Calculated properties

transition-state theory on rev-vdW-DF2//r²SCAN+rVV10 gives the reaction O-H* + Mo(PhEt)2 → O-Mo(PhEt)(PhEt·H)* (Mo(PhEt)2 = bis(ethylbenzene)molybdenum) at a full inhibitor layer of acetic acid (bound by AcOH + OH* → C2H3O2* + H2O; 3.4 per nm²) on a-SiO2 with an OH site density of 4.1 sites/nm² (supercell area 1.45 nm², p_gas = 10 Pa) (remark: not checked against measurements; a spectator ligand has slipped on or left its metal; one patch of a glass that a learned potential made; the product can fall back, so it assumes a further step that takes 1 s; the slab has a lower form; with estimated vibrations) a log10(r_net / s⁻¹) per site at 150 °C, competing reactions neglected of -34.1, a log10(r_net / s⁻¹) per site at 250 °C, competing reactions neglected of -30.6 and a log10(r_net / s⁻¹) per site at 350 °C, competing reactions neglected of -28.2.